transition-state theory on HSE06-D3(BJ)//r²SCAN+rVV10 predicts that the reaction O-[C4H12NSi]* + HfCpCl3 → O-Hf(C5H5)Cl2* + [C4H12NSi]Cl (HfCpCl3 = trichloro(cyclopentadienyl)hafnium) at a full inhibitor layer of bis(dimethylamino)dimethylsilane (bound by SiMe2(NMe2)2 + H* → SiC4H12N* + C2H7N; 2.1 per nm²) on amorphous SiO2 with 4.1 OH per nm² (1.45 nm² cell, gas at 10 Pa) (remark: not checked against measurements; one patch of a glass that a learned potential made; the slab has a lower form; with estimated vibrations) has a log10 of net reaction events per site per second at 150 °C, disregarding competing reactions of -22.5, a log10 of net reaction events per site per second at 250 °C, disregarding competing reactions of -18.7 and a log10 of net reaction events per site per second at 350 °C, disregarding competing reactions of -16.1. transition-state theory on optB88-vdW//r²SCAN+rVV10 predicts that the reaction [C4H8O]* + Ru(tmm)(CO)3 → [C4H8O]Ru(tmm)(CO)2* + CO (Ru(tmm)(CO)3 = tricarbonyl(trimethylenemethane)ruthenium) at a full inhibitor layer of butanal (bound by butanal → C4H8O*; 0.9 per nm²) on amorphous Si$_3$N$_4$ with surface densities of 4.3 NH$_2$ and 4.3 NH per nm² (surface cell area 1.16 nm², p = 10 Pa) (remark: not checked against measurements; a spectator ligand has slipped on or left its metal; its edge-sharing tetrahedra may be unusually reactive; one patch of a glass that a learned potential made; the slab has a lower form; with estimated vibrations) has a log10 of net reaction events per site per second at 150 °C, disregarding competing reactions of -24.1, a log10 of net reaction events per site per second at 250 °C, disregarding competing reactions of -19.5 and a log10 of net reaction events per site per second at 350 °C, disregarding competing reactions of -16.4.